DFT results

* fcc Cu Σ9 (114)[1-10] symmetrical tilt grain boundary containing C, interstitial impurity, 3.69 impurity atoms per nm²: PBEsol + Landauer transport (remark: the same calculation in r2SCAN missed its lab check on pure metals' clean boundaries; a lower structure may exist; the solute changed the boundary's structure; may not be converged) change in specific resistance relative to the clean grain boundary 0.282 fΩ m², AR 0.399 fΩ m², mean probability of electron backscattering at the interface 31.2 %, ballistic Landauer conductance per unit area 0.7810 ×10¹⁵ S/m²
* Ni at the Σ7 (21-30)[0001] STGB in hcp Ru, occupying Ru lattice sites, 1.64 solutes per nm²: r2SCAN + Landauer transport (remark: this method missed its lab check on pure metals' clean boundaries; may not be converged) change in specific resistance relative to the clean grain boundary -0.005 fΩ m², AR 0.571 fΩ m², mean probability of electron backscattering at the interface 45.5 %, ballistic Landauer conductance per unit area 0.7984 ×10¹⁵ S/m²
* L12 Al3Sc Σ5 (210)[001] symmetric tilt boundary with Mo replacing Sc, areal solute density 0.89 atoms/nm²: PBEsol + Landauer transport (remark: the same calculation in r2SCAN missed its lab check on pure metals' clean boundaries; may not be converged) change in specific resistance relative to the clean grain boundary 0.17 fΩ m², AR 1.65 fΩ m², mean probability of electron backscattering at the interface 48.8 %, ballistic Landauer conductance per unit area 0.2960 ×10¹⁵ S/m²
* Ru substituting for Al at the Σ3 (112)[1-10] symmetric tilt grain boundary in CsCl-type NiAl, 2.49 solute atoms per nm²: PBEsol + Landauer transport (remark: the same calculation in r2SCAN missed its lab check on pure metals' clean boundaries; a lower, rearranged form isn't counted; the solute changed the boundary's structure; may not be converged) change in specific resistance relative to the clean grain boundary 0.249 fΩ m², AR 0.530 fΩ m², mean probability of electron backscattering at the interface 35.7 %, ballistic Landauer conductance per unit area 0.6744 ×10¹⁵ S/m²
* N at the Σ3 (111)[1-10] symmetric tilt grain boundary in bcc Mo, interstitial, 2.91 solute atoms per nm²: r2SCAN + Landauer transport (remark: this method missed its lab check on pure metals' clean boundaries) change in specific resistance relative to the clean grain boundary 0.016 fΩ m², AR 0.800 fΩ m², mean probability of electron backscattering at the interface 49.2 %, ballistic Landauer conductance per unit area 0.6149 ×10¹⁵ S/m²
* B solutes at the symmetric Σ11 (113)[1-10] tilt boundary in fcc Ir, interstitial impurity, 8.16 impurity atoms per nm²: r2SCAN + Landauer transport (remark: this method missed its lab check on pure metals' clean boundaries; may not be converged) change in specific resistance relative to the clean grain boundary 0.149 fΩ m², AR 0.433 fΩ m², mean probability of electron backscattering at the interface 46.9 %, ballistic Landauer conductance per unit area 1.082 ×10¹⁵ S/m²
* phosphorus at a Σ5 (001) twist grain boundary in face-centered cubic rhodium, interstitial impurity, 1.38 impurity atoms per nm²: PBEsol + Landauer transport (remark: the same calculation in r2SCAN missed its lab check on pure metals' clean boundaries; the solute changed the boundary's structure; the functionals differ widely on the added resistance; may not be converged) change in specific resistance relative to the clean grain boundary 0.010 fΩ m², AR 0.431 fΩ m², mean probability of electron backscattering at the interface 50.5 %, ballistic Landauer conductance per unit area 1.172 ×10¹⁵ S/m²
* RuAl bicrystal (CsCl structure type) with Al atoms replaced by Ru at its Σ9 (221)[1-10] symmetric tilt boundary, areal solute density 1.25 atoms/nm²: LAK + Landauer transport (remark: the same calculation in r2SCAN missed its lab check on pure metals' clean boundaries; may not be converged) change in specific resistance relative to the clean grain boundary 0.376 fΩ m², AR 1.28 fΩ m², mean probability of electron backscattering at the interface 63.7 %, ballistic Landauer conductance per unit area 0.4989 ×10¹⁵ S/m²
* Ru substituting for Ti at the (011) twin boundary in C54 TiSi2, 0.88 solute atoms per nm², with a the shortest axis and c the longest: PBEsol + Landauer transport (remark: the same calculation in r2SCAN missed its lab check on pure metals' clean boundaries; the solute hardly binds there; the solute's site lies off the boundary plane; may not be converged) change in specific resistance relative to the clean grain boundary 0.388 fΩ m², AR 1.17 fΩ m², mean probability of electron backscattering at the interface 41.7 %, ballistic Landauer conductance per unit area 0.3564 ×10¹⁵ S/m²
* C_i at an asymmetric Σ27 GB in bcc W ((1 -4 1)/(-11 -4 5), 35.4°), site no. 11 of 77 in order of increasing energy from a machine-learning potential, 0.78 solutes per nm²: LAK + Landauer transport (remark: the same calculation in r2SCAN missed its lab check on pure metals' clean boundaries) change in specific resistance relative to the clean grain boundary 0.113 fΩ m², AR 1.77 fΩ m², 1 − T̄ for electrons incident from the (1 -4 1) grain (T̄ = mean transmission probability) 57.8 %, 1 − T̄ for electrons incident from the (-11 -4 5) grain (T̄ = mean transmission probability) 56.2 %, ballistic Landauer conductance per unit area 0.3222 ×10¹⁵ S/m²
* Ru substituting for Si at the (110) twin boundary in MnP-type NiSi, 1.47 solute atoms per nm²: LAK + Landauer transport (remark: the same calculation in r2SCAN missed its lab check on pure metals' clean boundaries; may not be converged) change in specific resistance relative to the clean grain boundary 0.47 fΩ m², AR 1.66 fΩ m², mean probability of electron backscattering at the interface 49.8 %, ballistic Landauer conductance per unit area 0.3006 ×10¹⁵ S/m²
* chlorine on the Si sublattice at the Σ11 (113)[1-10] symmetric tilt grain boundary in fluorite CoSi2, areal solute density 2.13 atoms/nm²: LAK + Landauer transport (remark: the same calculation in r2SCAN missed its lab check on pure metals' clean boundaries; may not be converged) change in specific resistance relative to the clean grain boundary 0.2 fΩ m², AR 2.26 fΩ m², mean probability of electron backscattering at the interface 64.3 %, ballistic Landauer conductance per unit area 0.2844 ×10¹⁵ S/m²